r2SCAN+rVV10 gives hexagonal BaAg5(11-21) grown on cubic BeSe(110) a shortest interatomic distance across the interface of 2.46 Å and an interfacial dipole of -1.32 eV.